Simulation summary

Within optB88-vdW on rev-vdW-DF2 geometries, an ordered monolayer of the aminosilane C8H21NSi (O-H* + R-SiMe2(NMe2) → O-SiMe2R* + HNMe2, R = butyl) on hydroxylated alpha-phase Al2O3 (1-102) carrying terminal OH at 4.1 nm⁻² and bridging OH at 4.1 nm⁻² (2.74 molecules/nm², 2 per cell) (remark: this kind of calculation missed its lab check; such changes were mostly too negative) is found to have a change in work function on coating (the step in the vacuum level, with no band bending) of 0.22 eV.
An ordered monolayer of C6H6O (R-OH → RO* + ½ H2, R = phenyl) on bare (111)-oriented nickel surface (3.21 molecules/nm², 1 per cell) was studied in BEEF-vdW on rev-vdW-DF2 geometries (remark: this kind of calculation missed its lab check; such changes were mostly too negative), where its change in work function on coating equals -1.32 eV.
An ordered monolayer of the carboxylic acid C12H22O2 (R-COOH → RCOO* + H*, R = undec-10-enyl, H* on a surface anion) on clean anatase TiO2(101) surface (5.17 molecules/nm², 2 per cell) was studied in optB88-vdW on rev-vdW-DF2 geometries (remark: this kind of calculation missed its lab check; such changes were mostly too negative), where its change in work function on coating (the step in the vacuum level, with no band bending) equals -0.40 eV.
Within BEEF-vdW on rev-vdW-DF2 geometries, an ordered monolayer of the thiol C10H5F17S (R-SH → RS* + ½ H2, R = 1H,1H,2H,2H-perfluorodecyl) on unmodified TiC (100) surface (2.68 molecules/nm², 1 per cell) (remark: this kind of calculation missed its lab check; such changes were mostly too negative) is found to have a change in work function on coating of -0.04 eV.
Within r2SCAN+rVV10 on rev-vdW-DF2 geometries, an ordered monolayer of the phosphonic acid C10H6F17O3P (R-PO(OH)2 → RPO3H* + H*, R = 1H,1H,2H,2H-perfluorodecyl, H* on a surface anion) on bare AlN(10-10) (2.16 molecules per nm², 1 per cell) (remark: this kind of calculation missed its lab check; such changes were mostly too negative; protons moved, so the layer isn't quite the equation's product) is found to have a change in work function on coating (the step in the vacuum level, with no band bending) of 1.45 eV.
Within r2SCAN+rVV10 on rev-vdW-DF2 geometries, an ordered monolayer of the amine C4H11N (R-NH2 → RNH2*, R = butyl) on bare (110)-oriented copper surface (4.46 molecules/nm², 2 per cell) (remark: this kind of calculation missed its lab check; such changes were mostly too negative; a thicker slab binds a little more weakly) is found to have a change in work function on coating of -2.52 eV.
Within r2SCAN+rVV10 on rev-vdW-DF2 geometries, an ordered monolayer of the amine C10H6F17N (R-NH2 → RNH2*, R = 1H,1H,2H,2H-perfluorodecyl) on bare monoclinic ZrO2(001) (1.86 molecules per nm², 1 per cell) (remark: this kind of calculation missed its lab check; such changes were mostly too negative; the surface may rebuild to a lower form) is found to have a change in work function on coating (the step in the vacuum level, with no band bending) of -0.54 eV.
Within BEEF-vdW on rev-vdW-DF2 geometries, an ordered monolayer of the phosphonic acid C6H6F9O3P (R-PO(OH)2 → RPO3H* + ½ H2, R = 1H,1H,2H,2H-perfluorohexyl) on bare (111)-oriented iridium surface (2.24 molecules/nm², 1 per cell) (remark: this kind of calculation missed its lab check; such changes were mostly too negative) is found to have a change in work function on coating of -0.76 eV.
An ordered monolayer of the phosphonic acid C18H39O3P (R-PO(OH)2 → RPO3* + H2, R = octadecyl) on bare (0001)-oriented cobalt surface (3.81 molecules/nm², 1 per cell) was studied in optB88-vdW on rev-vdW-DF2 geometries (remark: this kind of calculation missed its lab check; such changes were mostly too negative; noisy by about 0.05 eV), where its change in work function on coating equals -0.77 eV.
An ordered monolayer of the carboxylic acid C13H26O2 (R-COOH → RCOO* + H*, R = dodecyl, H* on a surface anion) on uncoated rutile-phase SnO2(110) (4.66 molecules/nm², 2 per cell) was studied in optB88-vdW on rev-vdW-DF2 geometries (remark: this kind of calculation missed its lab check; sensitive to the slab's thickness; such changes were mostly too negative; not every molecule is bonded to the surface; protons moved, so the layer isn't quite the equation's product), where its change in work function on coating (the step in the vacuum level, with no band bending) equals -2.12 eV.
Within optB88-vdW on rev-vdW-DF2 geometries, an ordered monolayer of the phosphonic acid C10H6F17O3P (R-PO(OH)2 → RPO3* + H2, R = 1H,1H,2H,2H-perfluorodecyl) on bare (111)-oriented platinum surface (3.75 molecules/nm², 1 per cell) (remark: this kind of calculation missed its lab check; such changes were mostly too negative; noisy by about 0.05 eV) is found to have a change in work function on coating of 0.66 eV.
Within optB88-vdW on rev-vdW-DF2 geometries, an ordered monolayer of the amine C6H7N (R-NH2 → RNH2*, R = phenyl) on unmodified MgO (100) surface (3.25 molecules/nm², 2 per cell) (remark: this kind of calculation missed its lab check; such changes were mostly too negative) is found to have a change in work function on coating (the step in the vacuum level, with no band bending) of -0.61 eV.
Within r2SCAN+rVV10 on rev-vdW-DF2 geometries, an ordered monolayer of the carboxylic acid C19H38O2 (R-COOH → RCOO* + ½ H2, R = octadecyl) on bare Nb(110) (5.21 molecules per nm², 2 per cell) (remark: this kind of calculation missed its lab check; such changes were mostly too negative; a carboxylate has bent over, and binds through its carbon too) is found to have a change in work function on coating of -1.25 eV.
An ordered monolayer of the phosphonic acid C2H7O3P (R-PO(OH)2 → RPO3H* + ½ H2, R = ethyl) on unmodified NiAl (110) surface (4.33 molecules/nm², 1 per cell) was studied in r2SCAN+rVV10 on rev-vdW-DF2 geometries (remark: this kind of calculation missed its lab check; such changes were mostly too negative), where its change in work function on coating equals -2.07 eV.
An ordered monolayer of the phosphonic acid C12H27O3P (R-PO(OH)2 → RPO3H* + H*, R = dodecyl, H* on a surface anion) on bare tetragonal SrTiO3(001), TiO2-ended (2.2 molecules/nm², 2 per cell) was studied in BEEF-vdW on rev-vdW-DF2 geometries (remark: this kind of calculation missed its lab check; such changes were mostly too negative), where its change in work function on coating (the step in the vacuum level, with no band bending) equals -0.63 eV.
An ordered monolayer of the phosphonic acid C6H2F5O3P (R-PO(OH)2 → RPO3H* + ½ H2, R = pentafluorophenyl) on bare (110)-oriented tungsten surface (2.83 molecules/nm², 1 per cell) was studied in r2SCAN+rVV10 on rev-vdW-DF2 geometries (remark: this kind of calculation missed its lab check; such changes were mostly too negative), where its change in work function on coating equals -1.30 eV.